CaHe2ZrF6 (Fm-3m) | HSE06+BSE | EB of the lowest-lying direct exciton: 3.632 eV | EX (lowest bright state): 6.365 eV | index of refraction n at a wavelength of 589 nm accounting for electron-hole attraction: 1.477
Ca3Nb2O8 (C2/m, monoclinic) | HSE06+BSE | EB of the lowest-lying direct exciton: 1.216 eV | EX (lowest bright state): 4.927 eV | index of refraction n at a wavelength of 589 nm accounting for electron-hole attraction: 1.969